Simulation summary

[harmonic transition-state theory on RPBE//rev-vdW-DF2] MoOI₂(ads) → MoI₂(ads) + O(ads) on the Mo(321) surface (remark: a bond is so stretched that an adsorbate may be little more than its pieces; the barrier may be far too high, as the path may not begin at the reactant's lowest pose): log10 k_fwd (s⁻¹) at 200 °C = 7.0, log10 k_fwd (s⁻¹) at 300 °C = 8.0, log10 k_fwd (s⁻¹) at 400 °C = 8.7
[harmonic transition-state theory on RPBE//rev-vdW-DF2] the reaction C2H5* → C2H4* + H* on Ru(10-11): log10 k_fwd (s⁻¹) at 200 °C = 10.1, log10 k_fwd (s⁻¹) at 300 °C = 10.6, log10 k_fwd (s⁻¹) at 400 °C = 10.9, log10 of the site-normalized backward rate constant in s⁻¹ at unit coverages, 300 °C = 7.4
[harmonic transition-state theory on rev-vdW-DF2] elementary step HCOO* → CO₂* + H* on F-covered Rh(111) with 11.9 preadsorbed F atoms per nm², surface cell area 1.01 nm² (remark: this method missed its lab check on clean surfaces' barriers; the barrier may be too high, as the path starts above the reactants' lowest state; the saddle is mainly another motion than the bond's breaking): log10 k_fwd (s⁻¹) at 200 °C = 2.8, log10 k_fwd (s⁻¹) at 300 °C = 4.6, log10 k_fwd (s⁻¹) at 400 °C = 5.9, log10 of the site-normalized backward rate constant in s⁻¹ at unit coverages, 300 °C = -2.0